DFT results

A (100)-oriented surface of SrLaGaO4 (I4mm) (3.8 Å thick layer) was studied in MACE-MPA-0 (machine-learned potential), where its surface energy γ equals 0.9 J m-2. Within PBE, dhcp Al (remark: doubtful) is found to have a mean density of states in a window of roughly ±0.4 eV centred on EF of 0.452 states/eV per atom. Within PBEsol+D3(BJ), the F_O defect in β-cristobalite SiO2 (I-42d) (site fraction 1/16) (remark: doubtful: it includes the strain energy of another functional's geometry) is found to have an energy of substitution of 3.8 eV. The (100) surface of Ru2CoCuAl2 (Cmmm) (8.2 Å film) was studied in r2SCAN (remark: doubtful), where its E_vac − EF equals 4.6 eV. Within PBE, vanadium at the Ti position in Ba2TiSnO6 (Pmm2) (site fraction 1/4) is found to have a lattice parameter a of 4.097 Å, a b lattice parameter of 8.144 Å, a c-axis lattice parameter of 4.173 Å, a doped-site bond distance d_avg, averaged over the 5 nearest neighbours of 1.962 Å and a ΔV/V (per-atom volumes) of -0.131 %. Within RPBE, a (010)-oriented surface of Cd2ZnSSe2 (Cm) (8.4 Å thick layer) is found to have a computed electronic band gap of 1.7 eV. Within PBE, a (100)-oriented surface of tetragonal CsO2 (8.9 Å thick layer) is found to have a surface energy γ of 0.2 J m-2. Within WC, a (100)-oriented surface of CoFe (Cmmm) (4.2 Å thick layer) is found to have a mean density of states in a window of roughly ±0.2 eV centred on EF of 1.320 states/eV per atom, a spin polarization ratio near the Fermi energy of -76.45 % and a highest spin moment of any atom of 2.827 Bohr magnetons. The Bi_Zr defect in t-ZrO2 (site fraction 1/8) was studied in PBE, where its net magnetic moment of the simulation cell (spin only) equals 0.999 Bohr magnetons and its highest spin moment of any atom equals 0.162 Bohr magnetons. Within vdW-DF-cx, the neutral La_i defect in La3AgSiS7 (P63) (cell size N_atoms = 24) is found to have a computed largest Eg near the Fermi energy of 0.780 eV and a computed HOMO-LUMO gap of 0.000 eV. The (11-20) surface of YAlN2 (R3m) (3.4 Å film) was studied in LDA, where its electron affinity equals 2.2 eV. TiSnSiO6 (P1) was studied in r2SCAN (remark: doubtful: the cell and its end members may not have kept one structure), where its E_mix (ref. TiSi2O6 and TiSn2O6, both C2) equals 78.28 meV per atom.